Simulation summary

- SnRa3O [No. 74]: DFT-HSE06 calculated E_gap 0.00 eV
- Mg2RhCuSb2 [P-4m2]: DFT-r2SCAN calculated E_gap 0.00 eV
- ilmenite-type cadmium metagermanate: DFT-r2SCAN calculated E_gap 2.31 eV
- AuAg7Si2O8 [No. 1]: DFT-r2SCAN calculated E_gap 1.07 eV